r2SCAN-D4//ωB97X-D3(BJ) predicts that the gas-phase dissociative ionization e⁻ + RuCp(allyl) → Ru(allyl)⁺ + Cp + 2 e⁻ (remark: not checked against measurements) has a thermochemical threshold at 0 K of 10.84 eV.